DFT results

We ran r2SCAN+rVV10 on the (111) facet of V2FeCo [Fm-3m] and found that its surface energy is 3.18 J/m2.